Computed values

With LDA, we obtain for Al4CSO3 [#36] an enthalpy of mixing ΔH_mix from the Cmc21 end members Al4CO4 and Al4CS4 of -33.94 meV/atom.